Formula  Symmetry  System  Functional  Remark  Result
AgScSe2  P-3m1, #164  Sc(Ag)  r2SCAN with HSE06 band edges  further charges may be stable  ZPL for capture of a valence-band hole (initial charge state +1) 1.10 eV; relaxation energy for hole capture in charge state +1 0.23 eV; mean phonon energy ħω for hole capture at q = +1 26 meV; S (Huang–Rhys, lower bound) for h⁺ capture at q = +1 8.7; ΔE_b (classical, nonradiative hole capture, q = +1) 0.82 eV; free-to-bound emission peak (radiative hole capture, initial q = +1) 0.87 eV
VFeSb  F-43m, #216  (110) slab, VFeSb-terminated, with VFeSb beneath  r2SCAN  -  local magnetic moment of the topmost V atoms 2.25 μB; local magnetic moment of the topmost Fe atoms 2.52 μB
Cu3VTe3S  R3m  interstitial H  r2SCAN with HSE06 band edges  -  ZPL for capture of a valence-band hole (initial charge state -1) 0.62 eV; relaxation energy for hole capture in charge state -1 0.23 eV; mean phonon energy ħω for hole capture at q = -1 88 meV; ΔE_b (classical, nonradiative hole capture, q = -1) 0.17 eV; free-to-bound emission peak (radiative hole capture, initial q = -1) 0.40 eV; FWHM at 300 K of the luminescence from hole capture by a centre of charge -1 0.34 eV
ZnPdPt2O6  Cmmm, #65  (110) slab, terminated by half a layer of ZnPt, with 2 O beneath  r2SCAN  -  energy of the lowest unoccupied surface state below the CBM 0.87 eV; mean tensile surface stress (τ_11 + τ_22)/2 -1.7 N/m
La2MgZnSe5  Cmc21, #36  (010) slab, Se-terminated, with Mg beneath, from the bulk band edges  HSE06  -  ionization potential (IP) 5.83 eV
TiSn7O16  Immm  self-trapped hole  r2SCAN  -  trapping energy 0.30 eV; trap level above the valence band edge 1.37 eV; lattice distortion energy 1.07 eV; barrier height for site-to-site hopping 0.27 eV
MgZnTeSe  R3m, #160  V(Zn), growth conditions giving the lowest defect formation energy  r2SCAN+rVV10 with HSE06 band edges  further charges may be stable  defect formation energy of the -1 charge state for E_F at the valence band edge 2.35 eV; defect formation energy of the -2 charge state for E_F at the valence band edge 3.48 eV
Dy2ZnS4  Pnma, #62  Zr(Dy), crystallographic site 4a located at 0, 0, 0  r2SCAN with HSE06 band edges  4f levels left out  (+1/0) defect level above the top of the valence band 2.40 eV; donor ionization energy (+1/0) 0.92 eV; acceptor ionization energy (0/-1) 3.13 eV; (0/-1) defect level below the bottom of the conduction band 0.19 eV